Compound & Symmetry & Theory & Enthalpy of formation [eV/atom] \\
\hline
InTaSe2 & #187 & DFT-r2SCAN & -0.72 \\
HfTi6Sn4 & #166 & DFT-r2SCAN & -0.40 \\
C2H7K2NO13V2 & #2 & r²SCAN+U+rVV10 & -1.18 \\
C10H28Co2N2O18 & #2 & r²SCAN+U+rVV10 & -0.78 \\
Li4MgSeO6 & #5 & DFT-r2SCAN & -1.94 \\
Sm2DyErN4 & P2/m & DFT-r2SCAN & -1.88 \\
MgZr3Co8 & R3m & DFT-r2SCAN & -0.19 \\
CsYSiO4 & #11 & DFT-r2SCAN & -3.13 \\